Calculated properties

compound, space group, method, result
Pd7InS2, I4/mmm, DFT-r2SCAN, per-atom electron population of the occupied S(3p) states 4.4; normalized first moment of the occupied S 3p projected density of states about E_F -5.93 eV
Pd6Cu2Au, Fmmm, DFT-r2SCAN, σ_abs/V for a small spherical nanoparticle in water at λ = 400–700 nm 19 μm²/μm³; σ_abs/V for a small spherical nanoparticle in water at λ = 700–1350 nm 3.7 μm²/μm³
MoCo₂Si, "P4/mmm, tetragonal", DFT-r2SCAN, mean atomic volume 11.5 Å³ per atom
C₈H₂₂N₈NiO₁₀, "P1̄, triclinic", r2SCAN+rVV10, hole effective mass along a direction 5° from [11̄0] 45 m₀
In₂La₂BaS₇, "Pbam, orthorhombic", DFT-r2SCAN, mean atoms-in-molecules (AIM) charge on Ba 1.54 e; mean atoms-in-molecules (AIM) charge on La 1.95 e; mean atoms-in-molecules (AIM) charge on In 1.34 e; mean atoms-in-molecules (AIM) charge on S -1.16 e
TaTi₂P₂, "P4/mbm, tetragonal", DFT-r2SCAN, imaginary part of the dielectric constant due to interband transitions at 0.5 eV 86; imaginary part of the dielectric constant due to interband transitions at 0.75 eV 47; imaginary part of the dielectric constant due to interband transitions at 1 eV 42; imaginary part of the dielectric constant due to interband transitions at 1.25 eV 38; imaginary part of the dielectric constant due to interband transitions at 1.5 eV 27; imaginary part of the dielectric constant due to interband transitions at 2 eV 16
Ga₉Ir₂, "Pc, monoclinic", DFT-r2SCAN, elastic constant C46 -9.6 GPa
C14H16BrNO4, P21, r2SCAN + spin-orbit coupling, valence-band spin splitting Δ_v 0.00 meV; magnitude of the conduction-band spin splitting 0.00 meV
BiAlPd₂, "P4/mmm, tetragonal", DFT-r2SCAN, mean atomic volume 17.9 Å³ per atom
ZrS₂Br₂, "P1̄, triclinic", r2SCAN+rVV10, hole effective mass along a direction 21° from [011̄] 1.1 m₀; hole mass 16° off the a-axis 2.1 m₀; hole effective mass along a direction 9° from [11̄1̄] 12 m₀
PtHgRb₂Br₆, "Fm3̄m, cubic", r2SCAN+rVV10, "real part of the dielectric function at 633 nm -2.0; optical dielectric constant (imaginary part, 633 nm) 2.0"
Mo₂InCaO₈, "I4̄, tetragonal", r2SCAN+U, mean atoms-in-molecules (AIM) charge on Ca 1.64 e; mean atoms-in-molecules (AIM) charge on In 2.04 e; mean atoms-in-molecules (AIM) charge on Mo 2.69 e; mean atoms-in-molecules (AIM) charge on O -1.13 e